## triclinic AuCl5Fe (P-1, No. 2)
r²SCAN+U+rVV10 results
formation energy from the elements: -0.67 eV per atom